HSE06 hybrid DFT predicts that F9 H3 La4 in Cm has a mean separation ⟨d⟩ between fluorine and its 9 closest neighbors of 2.619 angstrom and a mean separation ⟨d⟩ between hydrogen and its 9 closest neighbors of 2.572 angstrom.